r²SCAN gives an ordered alloy with B substituting for 1 of 8 Al atoms in aluminum nitride (AlN) (space group No. 186) (WZ structure, P3m1 Al₇BN₈ cell, charge state q = 0) a mean lattice constant a (of the host's cell) of 3.048 Å, a mean lattice constant c (of the host's cell) of 4.864 Å and a volume change per B atom (from the pure host) of -9.6 Å³.